DFT results

formula, space group, case, theory, result
SrBiO₂Br, Cmcm, "(100) slab, 5.9 Å film", HSE06 hybrid DFT, "theoretical direct gap E_g,dir 3.573 eV"
ordered In₀.₅AlGa₀.₅O₃, R3, "neutral aluminum-site vacancy (site 2 of 2), 40-atom cell", r2SCAN meta-GGA, "avg. 1NN radial relaxation around the defect (+ outward, − inward) 0.204 Å; largest displacement of a host atom 0.444 Å"